Computed values

* TaReMo2P4 (space group Pmm2), +2% biaxial strain in the (001) plane, other dimensions held: DFT-PBE density of states N(E) averaged over approximately E_F ± 0.2 eV 0.427 states/eV per atom, strain energy 19.23 meV atom⁻¹, ⟨σ_∥⟩ (tension positive) 10.03 GPa
* ordered Ge0.125Si0.875 (space group C2/m, #12), +1.5% biaxial strain in the (010) plane, other dimensions held: DFT-PBEsol strain energy 6.206 meV atom⁻¹, ⟨σ_∥⟩ (tension positive) 3.167 GPa
* Mn2CoAuSb2 (space group R3m): DFT-PBEsol net spin moment 1.34 μB per atom
* ordered Ga0.75In0.25N (space group Amm2, #38): DFT-PBE (remark: doubtful: it includes the strain energy of another functional's geometry) formation energy per atom -0.28 eV/atom
* AlSb (space group F-43m): PW91 formation energy per atom -0.22 eV/atom; vs experimental value: formation enthalpy = -0.261 eV/atom (298 K)
* FeHgNiPb (space group P4mm, #99): DFT-PBEsol cell volume per atom 16.6 Å³ per atom
* ordered ZnS0.5Te0.5 (space group P3m1, #156), -2.25% biaxial strain in the (11-20) plane: Stillinger-Weber (force field) strain energy 11.34 meV atom⁻¹, ⟨σ_∥⟩ (tension positive) -3.344 GPa
* HfSi4Ti2W (space group Pm, #6): PET-OMat-S (machine-learned potential) formation energy per atom -0.58 eV/atom
* Ba2HfO6Pb (space group P4/mmm, #123): DFT-PBE bulk modulus B_0 127 GPa
* Cu2NbO6Ta (space group R-3, #148): MACE-MPA-0 (machine-learned potential) cell volume per atom 11.5 Å³ per atom
* MoS4Ta, two-dimensional crystal: DFT-PBEsol density of states N(E) averaged over approximately E_F ± 0.2 eV 0.443 states/eV per atom
* SnGe3 (space group R3m), +3% shear strain between [0001] and [1-100]: DFT-PBE density of states N(E) averaged over approximately E_F ± 0.2 eV 0.081 states/eV per atom, strain energy 2.293 meV atom⁻¹, shearing stress 0.893 GPa
* As12Fe6La6P5 (space group Fmm2, #42): DFT-PBE calculated band gap on the k-point mesh, which may exceed the true gap (0 if below 0.1 eV) 0.00 eV
* ordered Si0.5Ge0.25Sn0.25 (space group P-4m2, #115), -2% biaxial strain in the (001) plane: DFT-PBE calculated minimum direct band gap 0.308 eV
* InAlN2 (space group I-42d): HSE06@PBE calculated E_g 2.36 eV; vs experimental value: Al0.5In0.5N (alloy, wurtzite, P63mc): optical gap = 2.56 eV (film, sputtered on sapphire, degenerate n-type 10^20-10^21 cm-3, Burstein-Moss shifted)
* ordered Zr0.5Hf0.5N (space group P4/mmm, #123): DFT-PBEsol ρ_calc 10.67 g/cm³, average nearest-neighbor distance 2.262 angstrom, lattice parameter a 3.198 angstrom, c-axis length 4.528 angstrom, average Hf-site bond length (6 nearest neighbors) 2.262 angstrom